Computed values

* Ca4PdAgAu2 (R-3m): r2SCAN meta-GGA interband imaginary permittivity ε″ at 3 eV 5.1, interband imaginary permittivity ε″ at 5 eV 5.2
* VWIr3 (P-1): r2SCAN meta-GGA electronic density of states at the Fermi level N(EF) 0.74 per eV per atom
* K2BaCeBr8 (Pmmm): HSE06 hybrid DFT computed band gap 1.08 eV
* Zr2Nb2C3 (C2/m): r2SCAN meta-GGA C46 -9.7 GPa
* Hf2CuGe4 (Cmcm): r2SCAN meta-GGA ε1 at 633 nm 1.9, imaginary part of the dielectric constant at a wavelength of 633 nm 28
* V6Zn7 (R-3m): r2SCAN meta-GGA shortest V–V distance 2.12 Å, shortest Zn–Zn distance 2.41 Å, nearest-neighbour V–Zn distance 2.70 Å
* Rb2(O2)F6 (P1): r2SCAN meta-GGA mh* (∥ c) 0.60 m₀
* FeSn2(CN)6 (P-3): r2SCAN+rVV10 average partial charge on iron by Bader partitioning 1.06 e, average partial charge on tin by Bader partitioning 1.47 e, average partial charge on carbon by Bader partitioning 0.89 e, average partial charge on nitrogen by Bader partitioning -1.56 e
* Tl2PuSnS4 (P2/m): r2SCAN+rVV10 6s-projected local density of states at the Fermi level per eV per thallium atom 0.008, 6p-projected local density of states at the Fermi level per eV per thallium atom 0.022, 6d-projected local density of states at the Fermi level per eV per plutonium atom 0.027, 5f-projected local density of states at the Fermi level per eV per plutonium atom 1.29, 5s-projected local density of states at the Fermi level per eV per tin atom 0.070, 5p-projected local density of states at the Fermi level per eV per tin atom 0.006
* ZrNbP (Pnma): r2SCAN meta-GGA average partial charge on zirconium by Bader partitioning 1.34 e, average partial charge on niobium by Bader partitioning 0.44 e, average partial charge on phosphorus by Bader partitioning -1.78 e
* BaCaPCl (R3m): r2SCAN + spin-orbit coupling band gap Eg including spin-orbit coupling (r2SCAN) 1.54 eV
* CsRbNaF3 (P2_1/m): r2SCAN meta-GGA average partial charge on cesium by Bader partitioning 0.89 e, average partial charge on rubidium by Bader partitioning 0.88 e, average partial charge on sodium by Bader partitioning 0.89 e, average partial charge on fluorine by Bader partitioning -0.89 e
* La2NiRhSi4 (Amm2): r2SCAN meta-GGA modulus of rigidity 58.6 GPa, Young's modulus E 150 GPa, Poisson coefficient 0.28, density 6.16 g/cc, inverse volume compressibility 111 GPa, universal anisotropic index 0.31
* ZrTcSb (I4/mmm): r2SCAN meta-GGA ρλ along the worst axis 33.7 ×10⁻¹⁶ Ω m²
* Cs2CuF5 (P4/mmm): r2SCAN meta-GGA E_form -2.44 eV atom⁻¹
* Eu2AmTaO6 (P21/c): r2SCAN meta-GGA computed Eg^dir 0.16 eV, computed E_gap with SO coupling 0.00 eV
* BaPd4Pt (Cmmm): r2SCAN meta-GGA computed E_gap with SO coupling 0.00 eV
* NaZrVO5 (C2/c): r2SCAN + spin-orbit coupling band gap Eg including spin-orbit coupling (r2SCAN) 2.87 eV
* Sr3LaTe4 (Cmmm): r2SCAN+rVV10 visible light transmittance of a 10 nm film 90 %, width of the hyperbolic frequency range 0.00 eV, average interband dielectric loss factor ε″ over the 800–2500 nm band 1.1
* C8H24F6N7NiP (P-1): r2SCAN+rVV10 slope of Eg versus pressure -13.1 meV/GPa, computed band-gap deformation potential dE_g/d ln V 0.22 eV, computed V(∂Eg^dir/∂V) 0.15 eV, inverse volume compressibility 16.4 GPa
* CaZnAl (Pnma): r2SCAN meta-GGA interband imaginary permittivity ε″ at 3 eV 11, interband imaginary permittivity ε″ at 5 eV 4.7
* NbW2Mo3 (Cmmm): r2SCAN meta-GGA Nb-site Vzz 1.76 ×10²¹ V/m², asymmetry parameter of the electric field gradient at Nb 0.03, Nb NQCC (absolute value) 13.6 MHz, max. NQR freq. (Nb) 2.27 MHz, W-site Vzz -1.99 ×10²¹ V/m², asymmetry parameter of the electric field gradient at W 0.19
* SrAg5Al7 (Imm2): r2SCAN meta-GGA unscreened Drude ħω_p 4.77 eV, lowest of the three principal unscreened plasma energies 4.50 eV, lowest plasmon energy 12.27 eV, −ε1/ε2 at 633 nm 0.27, αs (opaque sample) 33 %, visible light transmittance of a 10 nm film 14 %
* NiGe3P4 (I-42m): r2SCAN meta-GGA R(450 nm) 49 %, R(550 nm) 49 %, R(633 nm) 45 %, R(650 nm) 46 %